First-principles data

Compound & Symmetry & Case & Method & Remark & Result & measured \\
\hline
Cs$_4$AuCuAs$_2$ (cesium gold copper arsenide) & C2/m, no. 12 & neutral Cu vacancy defect, cell size N$_{atoms}$ = 32 & r2SCAN & - & average outward displacement of the defect's nearest neighbors 0.083 angstrom; maximum atomic displacement in the host lattice 0.181 angstrom & - \\
Cu$_2$InGaO$_4$ (copper indium gallium oxide) & P$\bar{3}$m1, no. 164 & neutral Cu self-interstitial, relative to the pure elements, supercell of 32 atoms & SevenNet-l3i5 (machine-learned potential) & - & defect formation enthalpy ΔH$_f$ 2.07 eV & - \\
Ca$_6$LaTe$_8$ (calcium lanthanum telluride) & I4/mmm, no. 139 & neutral Te self-interstitial, relative to the pure elements, supercell of 30 atoms & PET-OMAD-S (machine-learned potential) & - & defect formation enthalpy ΔH$_f$ 0.70 eV & - \\
ZrTiSe4 & P2/m & - & r2SCAN & - & average DOS within approximately ±0.4 eV of the Fermi level 0.176 states/eV per atom & - \\
Ti$_4$AlGeN$_2$ & P$\bar{6}$m2, no. 187 & - & PBEsol & - & formation energy per atom -1.33 eV atom⁻¹ & - \\
intermetallic Ir$_3$Zn & P$\bar{6}$m2, no. 187 & (11$\bar{2}$0) surface, 5.4 Å thick layer & HSE06 & - & average DOS within approximately ±0.2 eV of the Fermi level 0.546 states/eV per atom & - \\
CaMo$_2$O$_6$ (calcium molybdenum oxide) & C2/m, no. 12 & - & r2SCAN & - & hole effective mass (harmonic mean over directions) 2.134 m₀; max. atomic spin moment m$_s$ 0.842 Bohr magnetons & - \\
intermetallic MgPd$_2$ & Pnma, no. 62 & (001) surface, 12.2 Å thick layer & r2SCAN & doubtful & average DOS within approximately ±0.2 eV of the Fermi level 0.447 states/eV per atom & - \\
Cd$_4$ZnS$_4$Se & Cm, no. 8 & neutral Se-on-Cd antisite (site 3 of 4), cell size N$_{atoms}$ = 30 & HSE06 & - & theoretical largest gap near E$_F$ 1.811 eV; theoretical highest occupied to lowest unoccupied eigenvalue gap 1.811 eV & - \\
CdZn$_5$Se$_6$ (cadmium zinc selenide) & C222, no. 21 & Ga-on-Zn substitution (site 1 of 3), substituted fraction x = 1/10 & r2SCAN & doubtful & substitutional energy 1.47 eV & - \\
intermetallic Hf$_2$Sn & I4/mcm, no. 140 & (100) surface, 13.6 Å thick layer & PBEsol & doubtful & average DOS within approximately ±0.2 eV of the Fermi level 0.621 states/eV per atom & - \\
intermetallic V$_2$Al$_3$ & P4$_1$32, no. 213 & (110) surface, 9.4 Å thick layer & MVS & - & average DOS within approximately ±0.2 eV of the Fermi level 0.617 states/eV per atom & - \\
FeB (iron boride) & Cmcm, no. 63 & Sc-on-Fe substitution, substituted fraction x = 1/12 & PBEsol & - & substitutional energy 0.61 eV & - \\
BaNiSe2O8 & R-3 & - & DD-RSH-CAM & - & theoretical largest gap near E$_F$ 7.345 eV; theoretical highest occupied to lowest unoccupied eigenvalue gap 7.345 eV; max. atomic spin moment m$_s$ 1.867 Bohr magnetons & - \\
intermetallic CaPdCd & Pnma, no. 62 & (100) surface, 10.8 Å thick layer & HSE06 & - & theoretical bandgap energy 0.00 eV & - \\
Pt$_3$TeS$_5$ & Cm, no. 8 & - & r2SCAN+D3(BJ) & - & average DOS within approximately ±0.2 eV of the Fermi level 0.063 states/eV per atom & - \\
Sc$_3$SnN$_2$ (scandium tin nitride) & P6$_3$/mmc, no. 194 & O-on-N substitution, substituted fraction x = 1/12 & LDA & - & average DOS within approximately ±0.4 eV of the Fermi level 0.268 states/eV per atom & - \\
intermetallic Rh$_2$PdSn & I4/mmm, no. 139 & neutral Rh vacancy defect, relative to the pure elements, supercell of 32 atoms & PET-OMAD-S (machine-learned potential) & - & defect formation enthalpy ΔH$_f$ 0.56 eV & - \\
intermetallic ScPt$_6$Zn & P4/mmm, no. 123 & Hg-on-Zn substitution, substituted fraction x = 1/4 & r2SCAN & - & substitutional energy 1.60 eV & - \\
zinc blende GaN & F$\bar{4}$3m, no. 216 & Br-on-N substitution, substituted fraction x = 1/16 & r2SCAN+D4 & doubtful: the moment doesn't fit the electron count, so bands are partly filled on this k-mesh & theoretical largest gap near E$_F$ 1.244 eV; theoretical highest occupied to lowest unoccupied eigenvalue gap 0.000 eV & undoped GaN (zincblende, F-43m): band gap 3.3 eV (0 K, direct) \\
Sc2CoSi2 & P4/mbm & (100) surface, 9.1 Å film & PBEsol & - & surface energy 1.95 J m⁻² & - \\
La2Ag2O5 & C2/m & (100) surface, 18.4 Å film & PBEsol & doubtful & work function φ 4.79 eV & - \\
Pd4AgAu2 & C2/c & - & PET-OMAD-S (machine-learned potential) & - & isotropic shear modulus μ (Hill approximation) 45.01 GPa; isotropic Young's modulus in the Voigt–Reuss–Hill (VRH) scheme 124.0 GPa; Γ-point frequency of the computational cell's topmost phonon branch 204.2 cm^-1; excess enthalpy over a mechanical mixture of Immm Pd$_4$Au$_3$ and Immm Pd$_4$Ag$_3$ -4.343 meV atom⁻¹; ν (Hill average) 0.378; longitudinal sound velocity v$_l$ (polycrystalline) 4.017 km/s & - \\
BaSr$_3$Rh$_4$Co$_4$Sn$_8$ & I4mm, no. 107 & - & PET-OMat-S (machine-learned potential) & - & formation energy per atom -0.39 eV atom⁻¹ & - \\